First-principles data

orthorhombic RbEuSiS4 (space group P2_12_12_1, orthorhombic); r²SCAN+rVV10; avg. on-site spring constant k of Rb: 25 N/m; avg. on-site spring constant k of Eu: 109 N/m; avg. on-site spring constant k of Si: 297 N/m; avg. on-site spring constant k of S: 130 N/m
BaMn2Bi2 (space group I4/mmm), at 300 K; r²SCAN+rVV10; cubic anharmonic force as a percentage of the harmonic force at classical thermal displacements: 23; percentage contribution of four-phonon processes to the scattering of heat-carrying phonons: 17; percentage of κ_lat carried by phonon coherences: 3
orthorhombic PbCl2; r²SCAN and r²SCAN+rVV10; high-frequency dielectric constant: 4.72; ionic part of the relative permittivity: 27.0; RI: 2.17; optical anisotropy Δn: 0.059; reflectance in the transparent region below the gap: 0.137; αe: 10.2 Å³ per formula unit; vs observed: electronic permittivity = 4.5 (square of refractive index), refractive index = 2.199 (cotunnite, at 589 nm)
tetragonal Ba8As5F (space group I-4, tetragonal), p-type conduction; HSE06 + SOC; S (600 K, doping 1e+18 cm⁻³): 607 uV/K; S (600 K, doping 1e+19 cm⁻³): 410 uV/K; S (600 K, doping 1e+20 cm⁻³): 222 uV/K; S (600 K, doping 1e+21 cm⁻³): 77 uV/K